gaseous CBr2I2⁻ (doublet, anion of: dibromodiiodomethane) was studied in ωB97X-D3(BJ), where its stockholder (Hirshfeld) charge on C equals -0.16 e, its Hirshfeld charge on each Br atom equals -0.12 e, its least positive Hirshfeld partial charge among the iodine atoms equals -0.49 e, its most positive I net atomic charge by Hirshfeld partitioning equals -0.12 e, its C Hirshfeld spin population equals 0.34 and its Hirshfeld spin on each Br equals 0.06.

gaseous SiF2(NHMe) (name: difluoro(methylamido)silicon) was studied in ωB97M-V//ωB97X-D3(BJ), where its contribution of silicon 3s atomic orbitals to the molecular orbital that loses an electron on vertical ionization equals 31 %, its contribution of silicon 3p atomic orbitals to the molecular orbital that loses an electron on vertical ionization equals 27 %, its contribution of nitrogen 2p atomic orbitals to the molecular orbital that loses an electron on vertical ionization equals 20 %, its contribution of fluorine 2p atomic orbitals to the molecular orbital that loses an electron on vertical ionization equals 11 %, its vacated-MO fraction outside the free atoms' occupied AO shells (vertical ionization) equals 6 % and its root-mean-square radius of the orbital emptied on vertical ionisation equals 1.7 Å.

Dissolved Mn in CoSi2 (Fm-3m) (rich limits set by the pure elements or spontaneous vacancies, ignoring other compounds) was studied in optB86b-vdW on r²SCAN geometries (remark: not checked against measurements), where its activation energy for interstitial diffusion at equilibrium under Co-rich conditions, referenced to the most stable site equals 2.86 eV and its activation energy for interstitial diffusion at equilibrium under Si-rich conditions, referenced to the most stable site equals 2.86 eV.

CHCH₂CH₂C adsorbed on the Ru(0001) surface was studied in r²SCAN+rVV10//rev-vdW-DF2 (remark: the same calculation in rev-vdW-DF2 missed its lab check), where its formation energy relative to CH₄(g) and H₂(g) equals 2.88 eV.

Within PBE0-D3(BJ), gaseous In(nPr)Cl2 is found to have an In-C bond length (central atom to ligand) of 2.147 Å, an In-Cl bond length (central atom to ligand) of 2.327 Å, an IAO net atomic charge on the central indium atom of 0.96 e and a central-atom In charge from Bader charge analysis of 1.43 e.

the rutile phase of TiO₂ ((110) film strained 50% of the way to the lattice of SnO2, space group Ima2, the ideal rutile cell's axes a ≤ b, single domain at 0 K and fixed strain) was studied in DFT-LDA (remark: the same calculation in r2SCAN+rVV10 missed its lab check; the cell is polar, so this may be a frozen ferroelectric's response; its symmetry isn't settled; undoped rutile TiO2 comes out much too soft), where its avg. static dielectric constant κ equals 180, its out-of-plane static dielectric constant equals 64.9, its εa(0) equals 154, its static dielectric constant along b equals 154 and its static relative permittivity along the c axis equals 231.

*NH₃ + *Cl → *NH₂ + *HCl on the mixed N/Ti-terminated TiN(100) surface was studied in harmonic transition-state theory on optB88-vdW//rev-vdW-DF2 (remark: the same calculation in rev-vdW-DF2 missed its lab check on barriers; freeing the products takes more than this barrier; a lower minimum lies just before the saddle; no saddle, and the path may rise further; a reactant or product has no intact minimum), where its log10 of the forward rate constant in s⁻¹ at 200 °C, per site at unit coverages equals -5.4, its log10 of the forward rate constant in s⁻¹ at 300 °C, per site at unit coverages equals -2.0 and its log10 of the forward rate constant in s⁻¹ at 400 °C, per site at unit coverages equals 0.4.

Within ωB97M-V//ωB97X-D3(BJ), the gas-phase dissociation CF3OH⁺ → CF3O⁺ (much stretched) + H (parent molecule: trifluoromethanol) (remark: not checked against measurements; DFT may falsely share the charge between the ion's pieces) is found to have a reaction energy for dissociation at 0 K of 4.95 eV.

the gas-phase dissociative ionization e⁻ + SbCl2(NHMe) → SbCl2 + NHMe⁺ (rearranged) + 2 e⁻ was studied in r²SCAN-D4//ωB97X-D3(BJ) (remark: not checked against measurements), where its thermodynamic threshold energy at 0 K equals 8.63 eV.

A free-standing 1.17 nm thick (001) film of TaAs (I41md) (8 atomic layers, unlike faces with the top one Ta-terminated) was studied in PBEsol on rescaled r²SCAN geometries (remark: not checked against measurements), where its per-atom excess energy E_exc vs. bulk (0 K) equals 0.438 eV atom⁻¹ and its effective surface energy γ_eff at 0 K (excess energy per nominal area) equals 2.39 J/m².

Within HSE06 ΔSCF on r²SCAN+rVV10 geometries, a Cl atom (bonded to Mo, and to Hf of the surface; Cl-Mo 2.46 Å, Cl-surface Hf 2.72 Å) of intact adsorbed MoOCl4 on hydroxylated monoclinic HfO2(-111), with 2.3 terminal OH and 2.3 bridging OH per nm² (coverage 0.76 per nm²) (remark: its lab check passed, but had no case like this; partly dissociated, with a bond stretched by over 18%; a bond of the surface opens) is found to have a Cl 2p3/2 core ionization energy (relative to the vacuum level of the surface with no adsorbate, calibrated using one experimental peak) of 203.85 eV.

Within ωB97X-D3(BJ), gaseous NH2SiH2NHSiH2F is found to have a permanent electric dipole moment (μ) of 1.09 D.